First-principles data

RuCo2AgCu4 (space group R-3m, #166) / DFT (r2SCAN) / net magnetic moment μ 0.62 μB/atom
Zr3Co3Zn2Hg (space group Ama2, #40), Pm order with 67% unlike pairs / hybrid DFT (HSE06) / net magnetic moment μ 0.41 μB/atom
TiAg5 (space group P4/mmm, #123) / PBEsol+SOC / net magnetic moment μ 0.17 μB/atom
CmPt2 (space group Fd-3m, #227) / N12 / net magnetic moment μ 2.30 μB/atom
SrCuCrS3 (space group P21/m), spins up-up-down-down / hybrid DFT (HSE06) / net magnetic moment μ 0.00 μB/atom
RuAuF6 (space group R-3, #148) / DFT (PBEsol) / net magnetic moment μ 0.37 μB/atom
Ti3VRu2Si4 (space group Amm2) / TM / net magnetic moment μ 0.09 μB/atom
Ba2FeNbO6 (space group Fm-3m) / LAK / net magnetic moment μ 0.50 μB/atom